With RPA@r²SCAN, we obtain for CsScS2 (space group P63/mmc) a formation enthalpy of -2.1 eV atom⁻¹. Calculations on PSeCl (space group P21/m) with RPA@r²SCAN (remark: doubtful: it includes the strain energy of another functional's geometry) yield a formation enthalpy of -0.2 eV atom⁻¹. With MACE-MPA-0 (machine-learned potential), we obtain for VAu2 intermetallic (space group Cmcm, No. 63) a formation enthalpy of 0.0 eV atom⁻¹. With mBEEF, we obtain for Ag2NiSnS4 (silver nickel tin sulfide) (space group I-4, No. 82) (remark: doubtful: it includes the strain energy of another functional's geometry) a formation enthalpy of -0.2 eV atom⁻¹. With rev-vdW-DF2, we obtain for As4SeO7 (space group P-1) a formation enthalpy of -1.0 eV atom⁻¹. Calculations on OsNi4 intermetallic (space group Immm, No. 71) with PET-OMat-S (machine-learned potential) yield a formation enthalpy of 0.1 eV atom⁻¹. With PBEsol, we obtain for Ni2SiSe4 (space group Fd-3m, No. 227) a formation enthalpy of -0.3 eV atom⁻¹. Calculations on SrMg4Ge3 (strontium magnesium germanide) (space group P4/mmm, No. 123) with LDA (remark: doubtful: it includes the strain energy of another functional's geometry) yield a formation enthalpy of -0.4 eV atom⁻¹.